Simulation summary

Rh(acac)3 adsorbed on Rh(111) precovered with 15.9 Zn per nm², 1.57 nm² cell, acac: acetylacetonate by rev-vdW-DF2 (remark: this method missed its lab check on clean surfaces) → ΔE$_{ads}$ (negative for stable adsorption) -0.50 eV
amorphous InGaZnO$_4$ with a surface OH density of 6.9 nm⁻², band of the rock of CH3 bonded to N (mixed with the antisymmetric N-C stretch of CH3 bonded to N; the 4th highest in wavenumber of 4 such; one mode per cell) at the reacting site before the step O-H* + O-SiMe2(NMe2)* → (O)2SiMe2* + HNMe2 (earlier: SiMe2(NMe2)2 binds at O-H and loses NMe2 as HNMe2), 1.2 nm² cell by r2SCAN+rVV10 (remark: one small patch, and a learned potential made the glass) → band composition (share of the assigned motion) 58 %
the reaction IrCp(CO)2* → IrCp(CO)* + CO* on Ir(211) precovered with 5.5 H per nm², 1.82 nm² cell by optB88-vdW//rev-vdW-DF2 (remark: the same calculation in rev-vdW-DF2 missed its lab check on clean surfaces' barriers) → saddle-point energy with respect to the gaseous reactant -3.35 eV, coverage-induced shift of the transition-state energy from its clean-surface value, both relative to the gas phase 1.31 eV
oxidation of the Si-Si bond in the silicon cluster model SiH(SiH$_3$)$_2$-SiH$_3$ by H$_2$O$_2$ in aqueous solution, 2 further explicit waters, etchant at 1 mol/L, multistep oxidation by ωB97M-V/SMD//B3LYP-D4 (remark: this method missed its lab check) → Gibbs free energy of activation ΔG‡ at 25 °C for the greatest climb from the reactants or any previously reached minimum 129.5 kJ/mol, log10(k$_{Eyring}$/s⁻¹) per bond at 25 °C with 1 mol/L etchant -9.9, log k$_2$ (Eyring, per bond, k$_2$ in M⁻¹ s⁻¹, 25 °C, infinite dilution) -9.9
HfZrO$_4$ (Pc, no. 7), Sc$_{Hf}$–La$_{Hf}$ complex, polar orthorhombic phase, Hf and Zr in alternate (001) planes, charge -1, spin 1/2, about C1 symmetry, nucleus: Zr with 7 O at 2.03 to 2.30 Å, 3.96 Å from the atom with the most spin by r2SCAN on HSE06 geometries (remark: this charge is never the stable one) → ⁹¹Zr nuclear quadrupole coupling constant (NQCC) 23.4 MHz, Voronoi spin population of the atom 0.009 electrons
ZrO$_2$($\bar{1}$11) (monoclinic, hydroxylated, bridging OH at 4.5 nm⁻²), N atom (bonded to H, C and Si; accepting an H bond from O) of intact adsorbed SiH2(NHtBu)2, coverage 0.75 per nm² by r2SCAN ΔSCF on r2SCAN+rVV10 geometries (remark: its lab check passed, but had no case like this; a bond of the surface opens) → N 1s core-level binding energy (CLBE, from the surface's pre-adsorption vacuum level, aligned to one measured peak) 402.81 eV
clean α-Al$_2$O$_3$(0001) surface, band of the Al-O stretch of O bonded to three Al and Hf (mixed with the antisymmetric Al-O stretch of O bonded to three Al and Hf; Hf-O stretch of O bonded to three Al and Hf; one mode per cell) at the reacting site after the step HfCl4 → HfCl3* + Cl*, 1.4 nm² cell by r2SCAN+rVV10 (remark: not checked against measurements; other bonds also changed, which the equation doesn't show; the product may have lower forms) → out-of-plane IR intensity per cell 75 km/mol
In-Ga-Zn oxide (amorphous, 3:1:1 metal atomic ratio), O atom (neighbours Ga at 1.87 Å (which has 4 O), In at 2.18 Å (5 O), In at 2.26 Å (3 O), In at 2.34 Å (6 O); 2.45 Å from the defect) at an O vacancy (charge 0; the missing O was bonded to 2 In and 1 Ga; nearest metals In at 1.4 Å, Ga at 1.8 Å, In at 2.9 Å, In at 3.3 Å and Zn at 3.5 Å) by r2SCAN with a full core hole (remark: such values missed their lab check; a learned potential made the glass; includes a lasting rearrangement of the glass) → shift in the O K-edge absorption threshold with respect to the same atom without the defect 0.22 eV, change in oxygen K-edge X-ray absorption centroid energy from that of the same atom without the defect -0.03 eV
β-Si3N4(0001) with 6.0 F and 6.0 NH per nm², etch step (*N)2SiF2 + Cl(g) → (*N)SiClF2 + *N• (Cl• breaking the Si-N back bond, from the Si side; once the site has reacted with 1 HF; the site also has a dative bond to *NH2), 1.50 nm² cell by rev-vdW-DF2//r2SCAN+rVV10 (remark: r2SCAN+rVV10 missed its lab check on barriers; any barrier to the etchant's arrival is left out; semilocal DFT tends to lower or remove radicals' barriers; the gas has taken charge in one state, which semilocal DFT tends to put too low; the saddle covers only a later part of the step; the saddle may be that of another motion) → activation energy from the adsorbed state 0.45 eV, overall barrier height, max(E$_j$ − E$_i$) for state j after state i 0.45 eV
ordered inverse spinel Zn$_2$SnO$_4$ (P4$_1$22, no. 91), Pd$_{i}$, in the growth that favours it most, with chemical potentials relative to the elements of 0 eV for Pd by r2SCAN with HSE06 band edges (remark: a lower state may be missing; not checked against measurements) → formation energy (charge +2, Fermi level at VBM) -0.65 eV, formation energy (charge +1, Fermi level at VBM) 1.34 eV, formation energy (charge 0, Fermi level at VBM) 3.79 eV, formation energy ΔE$_f$ with the Fermi level at the center of the bandgap 2.63 eV
MoI$_4$* dissociation to MoI$_3$* + I* on the (110) face of Si-terminated Mo$_3$Si carrying 7.4 CH$_3$ per nm², 1.35 nm² cell by harmonic transition-state theory on optB88-vdW//rev-vdW-DF2 (remark: the same calculation in rev-vdW-DF2 missed its lab check on clean surfaces' barriers; the layer has a lower arrangement that the search missed; the layer rearranges into a higher form than its reference, and a lower one may exist; any barrier to entering the layer is left out; only an estimate, as no saddle converged; may be too fast, as any rise to the separated fragments isn't counted) → log10(s$_r$) at 300 °C, with s$_r$ the reactive sticking coefficient without blocking by the layer -6.3
P-4m2 GaAlAs$_2$ with 6.8×10²⁰ Mg atoms/cm³ occupying 6.25% of the Ga positions, ordered alloy, periodic array of neutral dopants, at the undoped r2SCAN lattice, no spin-orbit coupling by LAK on r2SCAN geometries (remark: not checked against measurements) → ε$_v$ − ε$_F$ for the undoped host with a jellium background at matched hole concentration 0.185 eV
amorphous SiO2 of low density, one CO2 molecule, at one cell's bottleneck, centred 2.91 Å from the nearest atom of the undisturbed glass, closest contact O to O 2.93 Å by rev-vdW-DF2 on r2SCAN+rVV10 geometries (remark: not checked against measurements; the glass is a bond-switching model; one of the path's saddles is unconfirmed, so the barrier may be too low; the top is approximate, as no saddle converged) → percolation barrier for permeation through the glass, measured from the free gas -0.24 eV, overall diffusion barrier along the optimal minimum-energy path (MEP) through the glass, referenced to the lowest-energy site 0.13 eV
interstitial H in amorphous In-Si oxide (In:Si = 5:1), charge -1, with H bonded to In at 1.81 Å, In at 1.94 Å, and 2.69 Å from the nearest O by r2SCAN (remark: a learned potential made the glass; this method's wavenumbers just missed their lab check) → highest harmonic wavenumber of H 1641 cm⁻¹, Q$_B$(H) -0.45 e
HfB2 (P6/mmm), Al on B's site, rich limits set by the pure elements or spontaneous vacancies, ignoring other compounds by PBEsol on r2SCAN geometries (remark: not checked against measurements; may not be converged with the cell's size) → dissolution energy of Al from bulk Al (Hf-rich) 2.34 eV, dissolution energy of Al from bulk Al (B-rich) 3.96 eV
Ru(0001) with hcp-site O at one-quarter-monolayer coverage in a (2×2) arrangement, band of the symmetric Si-C stretch of CH3 bonded to Si (one mode per cell) at the reacting site after the step SiMe3(NMe2) → SiMe3* + NMe2*, 1.0 nm² cell by r2SCAN+rVV10 (remark: the product may have lower forms) → mean internuclear distance r of the bonds taking part in the stretch 1.861 angstrom, Cartesian spring constant between the bonded atoms along the internuclear axis 15.0 eV/Å²
bare ZnO(10$\bar{1}$0) in the wurtzite structure, ordered monolayer of the carboxylic acid C5H10O2 (R-COOH → RCOO* + H*, R = butyl, H* on a surface anion) by r2SCAN+rVV10 on rev-vdW-DF2 geometries (remark: this kind of calculation missed its lab check) → packing density with the lowest energy per molecule among 2.98, 3.98 and 4.47 2.98 molecules/nm²
an extra Co atom in amorphous SiOₓ with x = 1.75, charge 0, mean over cells' lowest sites by HSE06 on r2SCAN geometries (remark: not checked against measurements; the glass is a bond-switching model) → insertion energy relative to an isolated Co atom -0.47 eV
gas-phase ion-pair formation e⁻ + RuH(hfac)(CO)2 → Ru(hfac)(CO)2⁺ + H⁻ + e⁻, hfac: hexafluoroacetylacetonato by r2SCAN-D4//ωB97X-D3(BJ) (remark: not checked against measurements) → thermodynamic energy threshold E$_{thr}$ at 0 K 10.64 eV
CuAu-I ordered InGaAs$_2$ (P$\bar{4}$m2, no. 115), Ti$_{Ga}$, net spin 0 μB at charge +1 and 1 μB at charge 0 by HSE06 → (+1/0) defect level above the top of the valence band 0.19 eV, (+1/0) defect level below the bottom of the conduction band 0.44 eV
GaN, In$_{Ga}$–Cd$_{Ga}$ complex, charge 0, spin 1/2, about Cs symmetry by r2SCAN on HSE06 geometries → total spin population on the Cd atoms 0.04 electrons, total spin population on the Ga atoms -0.03 electrons, total spin population on the In atoms 0.00 electrons, total spin population on the N atoms 0.99 electrons
amorphous In-Ga-Zn oxide (In:Ga:Zn = 1:3:2), Ga atom (bonded to 4 O at 1.83 to 1.90 Å), defect-free, quenched sample 6 by r2SCAN (remark: such values missed their lab check; a learned potential made the glass) → gallium-71 quadrupolar coupling C_Q 12.9 MHz, asymmetry parameter of the nuclear quadrupole interaction 0.55
rutile TiO$_2$ (P4$_2$/mnm, no. 136), Cr$_{Ti}$, net spin 0 μB at charge +2 and 1 μB at charge +1 by HSE06 + one-dimensional multiphonon theory (remark: a lower electronic state was found; depends on the cell's size; the host also self-traps holes; other routes probably dominate; such values missed their lab check badly, and real capture can be far faster) → direct NMP hole capture cross section, 300 K, charge state +1 2.6e-19 cm², direct NMP hole capture cross section, 150 K, charge state +1 4.4e-20 cm², direct NMP hole capture cross section, 450 K, charge state +1 5.4e-19 cm², direct multiphonon hole capture coefficient at 300 K for the defect in charge state +1 1.9e-12 cm³/s, activation energy of the hole capture cross section near 300 K for charge state +1 0.06 eV
amorphous In-Ga-Zn oxide (In:Ga:Zn = 5:1:6), O atom (bonded to 1 In and 3 Zn; 2.59 Å from the defect) at interstitial H (charge -1; as a hydroxyl; nearest metals Zn at 2.4 Å, In at 2.4 Å, Zn at 2.4 Å, In at 2.5 Å and Zn at 2.9 Å) by r2SCAN (remark: such values missed their lab check; a learned potential made the glass; the structure isn't a minimum in HSE06; it may ionize in a larger cell; metals trap two of the electrons, and in HSE06 such forms are almost never as stable as charge +1) → NQCC C_Q for ¹⁷O -1.70 MHz, asymmetry parameter of the nuclear quadrupole interaction 0.85